Calculated properties

a-InGaZnO (In:Ga:Zn = 10:1:1), O atom (bonded to 4 In; to 3 In without the defect; 3.56 Å from the defect) at an O vacancy (charge 0; the missing O was bonded to 2 In and 1 Zn; nearest metals In at 1.7 Å, In at 1.9 Å, Zn at 2.1 Å, In at 3.4 Å and In at 3.5 Å) by r²SCAN (remark: not checked against measurements; a learned potential made the glass; it may ionize in a larger cell; with the core hole its sign may differ) => initial-state chemical shift of the O 1s binding energy from its mean in the defect-free film -0.33 eV, initial-state contribution to the O 1s binding energy shift, referenced to the same atom with no defect present -0.06 eV
a-InGaZnO (In:Ga:Zn = 3:1:2), O atom (bonded to 3 In; 3.32 Å from the defect) at interstitial H (charge +1; as a hydroxyl; nearest metals In at 2.6 Å, In at 2.6 Å, In at 2.7 Å, Ga at 2.8 Å and Ga at 2.9 Å) by r²SCAN (remark: not checked against measurements; a learned potential made the glass; without the cell's charged background, about 0.2 eV higher per unit of positive charge; with the core hole its sign may differ) => initial-state chemical shift of the O 1s binding energy from its mean in the defect-free film 0.09 eV, initial-state contribution to the O 1s binding energy shift, referenced to the same atom with no defect present 0.20 eV
am-Ga2O3, O atom (bonded to 3 Ga; 2.66 Å from the defect) at interstitial H (charge -1; as H on metal; nearest metals Ga at 1.5 Å, Ga at 2.9 Å, Ga at 2.9 Å, Ga at 3.0 Å and Ga at 3.0 Å) by r²SCAN (remark: not checked against measurements; a learned potential made the glass; usually not the lowest form at this charge; includes a lasting rearrangement of the glass; without the cell's charged background, about 0.2 eV higher per unit of positive charge; with the core hole its sign may differ) => initial-state chemical shift of the O 1s binding energy from its mean in the defect-free film -0.39 eV, initial-state contribution to the O 1s binding energy shift, referenced to the same atom with no defect present 0.21 eV
amorphous InGaZnO4 (cooled at 3 K/ps), O atom (bonded to 1 In, 1 Ga and 1 Zn; 2.86 Å from the defect) at an O vacancy (charge 0; the missing O was bonded to 3 In; nearest metals In at 1.9 Å, In at 2.0 Å, In at 2.1 Å, Zn at 2.9 Å and Ga at 3.4 Å) by r²SCAN (remark: not checked against measurements; a learned potential made the glass; with the core hole its sign may differ) => initial-state chemical shift of the O 1s binding energy from its mean in the defect-free film -0.40 eV, initial-state contribution to the O 1s binding energy shift, referenced to the same atom with no defect present 0.00 eV
amorphous InZnO_x (In/Zn = 1/1), O atom (bonded to 2 In and 1 Zn; 2.74 Å from the defect) at interstitial H (charge -1; as H on metal; nearest metals Zn at 1.7 Å, In at 1.8 Å, Zn at 2.7 Å, Zn at 2.8 Å and Zn at 2.8 Å) by r²SCAN (remark: not checked against measurements; a learned potential made the glass; usually not the lowest form at this charge; without the cell's charged background, about 0.2 eV higher per unit of positive charge; with the core hole its sign may differ) => initial-state chemical shift of the O 1s binding energy from its mean in the defect-free film -0.46 eV, initial-state contribution to the O 1s binding energy shift, referenced to the same atom with no defect present -0.38 eV
a-InGaZnO (In:Ga:Zn = 3:2:1), O atom (bonded to 3 In; to 3 In and 1 Zn without the defect; 2.42 Å from the defect) at an O vacancy (charge +2; the missing O was bonded to 4 In; nearest metals In at 2.4 Å, In at 2.6 Å, In at 2.6 Å, In at 2.7 Å and Ga at 3.8 Å) by r²SCAN (remark: not checked against measurements; a learned potential made the glass; without the cell's charged background, about 0.2 eV higher per unit of positive charge; with the core hole its sign may differ) => initial-state chemical shift of the O 1s binding energy from its mean in the defect-free film -0.09 eV, initial-state contribution to the O 1s binding energy shift, referenced to the same atom with no defect present 0.07 eV
a-InGaZnO (In:Ga:Zn = 5:1:6), O atom (bonded to 2 In and 2 Zn; 3.60 Å from the defect) at an O vacancy (charge +2; the missing O was bonded to 2 In and 1 Ga; nearest metals In at 2.2 Å, Ga at 2.5 Å, Zn at 3.2 Å, Zn at 3.3 Å and In at 3.3 Å) by r²SCAN (remark: not checked against measurements; a learned potential made the glass; includes a lasting rearrangement of the glass; without the cell's charged background, about 0.2 eV higher per unit of positive charge; with the core hole its sign may differ) => initial-state chemical shift of the O 1s binding energy from its mean in the defect-free film -0.10 eV, initial-state contribution to the O 1s binding energy shift, referenced to the same atom with no defect present -0.12 eV
amorphous GaZnO_x (Ga/Zn = 1/5), O atom (bonded to 4 Zn; 3.06 Å from the defect) at an O vacancy holding one H (charge +1; as H on metal; the missing O was bonded to 4 Zn; nearest metals Zn at 1.7 Å, Zn at 2.1 Å, Zn at 2.8 Å, Zn at 3.2 Å and Zn at 3.6 Å) by r²SCAN (remark: not checked against measurements; a learned potential made the glass; includes a lasting rearrangement of the glass; without the cell's charged background, about 0.2 eV higher per unit of positive charge; with the core hole its sign may differ) => initial-state chemical shift of the O 1s binding energy from its mean in the defect-free film 0.20 eV, initial-state contribution to the O 1s binding energy shift, referenced to the same atom with no defect present 0.06 eV
a-InGaZnO (In:Ga:Zn = 2:3:1), O atom (bonded to 3 Ga; 3.64 Å from the defect) at an O vacancy holding one H (charge -1; as H on metal; the missing O was bonded to 1 In, 2 Ga and 1 Zn; nearest metals Zn at 1.5 Å, Ga at 1.8 Å, Ga at 2.1 Å, Zn at 2.6 Å and In at 3.6 Å) by r²SCAN (remark: not checked against measurements; a learned potential made the glass; metals trap two of the electrons, and in HSE06 such forms are almost never as stable as charge +1; without the cell's charged background, about 0.2 eV higher per unit of positive charge; with the core hole its sign may differ) => initial-state chemical shift of the O 1s binding energy from its mean in the defect-free film 0.05 eV, initial-state contribution to the O 1s binding energy shift, referenced to the same atom with no defect present -0.44 eV
a-InGaZnO (In:Ga:Zn = 4:2:3), O atom (bonded to 2 In and 1 Ga; 3.03 Å from the defect) at interstitial H (charge -1; as H on metal; nearest metals Zn at 1.7 Å, In at 2.0 Å, Ga at 2.5 Å, Zn at 3.0 Å and In at 3.1 Å) by r²SCAN (remark: not checked against measurements; a learned potential made the glass; usually not the lowest form at this charge; includes a lasting rearrangement of the glass; without the cell's charged background, about 0.2 eV higher per unit of positive charge; with the core hole its sign may differ) => initial-state chemical shift of the O 1s binding energy from its mean in the defect-free film -0.41 eV, initial-state contribution to the O 1s binding energy shift, referenced to the same atom with no defect present -0.12 eV
a-InGaZnO (In:Ga:Zn = 1:4:1), O atom (bonded to 3 Ga; 3.55 Å from the defect) at interstitial H (charge -1; as a hydroxyl; nearest metals Ga at 2.4 Å, In at 2.4 Å, Ga at 2.6 Å, Ga at 2.7 Å and Ga at 3.3 Å) by r²SCAN (remark: not checked against measurements; a learned potential made the glass; metals trap two of the electrons, and in HSE06 such forms are almost never as stable as charge +1; includes a lasting rearrangement of the glass; without the cell's charged background, about 0.2 eV higher per unit of positive charge; with the core hole its sign may differ) => initial-state chemical shift of the O 1s binding energy from its mean in the defect-free film -0.69 eV, initial-state contribution to the O 1s binding energy shift, referenced to the same atom with no defect present -0.13 eV
a-InGaZnO (In:Ga:Zn = 2:2:1), O atom (bonded to 1 In, 2 Ga and 1 Zn; 2.97 Å from the defect) at interstitial H (charge -1; as a hydroxyl; nearest metals Zn at 2.4 Å, In at 2.7 Å, In at 2.8 Å, Ga at 2.9 Å and In at 3.1 Å) by r²SCAN (remark: not checked against measurements; a learned potential made the glass; metals trap two of the electrons, and in HSE06 such forms are almost never as stable as charge +1; without the cell's charged background, about 0.2 eV higher per unit of positive charge; with the core hole its sign may differ) => initial-state chemical shift of the O 1s binding energy from its mean in the defect-free film 0.14 eV, initial-state contribution to the O 1s binding energy shift, referenced to the same atom with no defect present -0.15 eV